First-principles data

Compound & Symmetry & System & Method & Result \\
\hline
ordered Sn₀.₄Ge₀.₂Si₀.₄ & R3̄m, rhombohedral & - & PET-OMAD-S (machine-learned potential) & volume 26 Å³ per atom \\
InGa₂TeSe₂ & P3m1, trigonal & (0001) plane strained biaxially by +3.6% & HSE06+D3(BJ) & calculated smallest direct gap 0.277 eV; energy relative to the unstrained cell 20.38 meV/atom; mean in-plane stress, positive in tension 3.181 GPa \\